formula & case & method & remark & harmonic vibrational frequency [cm⁻¹] \\
\hline
low-cristobalite SiO₂(101) (single-silanol coverage: 4.9 nm⁻²) & band of the wag of CH2 bonded to C and N (the higher in wavenumber of 2 such; one mode per cell) at the reacting site after the step O-H* + SiMe3(NEt2) → O-SiMe2(NEt2)* + CH4, 1.6 nm² cell & r2SCAN+rVV10 & such values missed their lab check in r2SCAN+rVV10; the product may have lower forms & 1413 \\